| compound | system | method | remark | number of substrate bonds left broken |
|---|---|---|---|---|
| adsorbate-free W(100) | one impact of a neutral 8 eV He atom, incident along the normal, on a line that passes 1.21 Å from W at the top and 1.58 Å from W at the top, slab at 0 K | r2SCAN molecular dynamics | not checked against measurements; one trajectory, not a mean | 0.00 |
| graphite (0001) substrate | one impact of a neutral 5 eV Ar atom, 45° off-normal incidence, aimed along a line 1.26 Å from one top-layer C atom and 0.43 Å from another, substrate temperature 0 K | r2SCAN molecular dynamics | not checked against measurements; one trajectory, not a mean | 0.00 |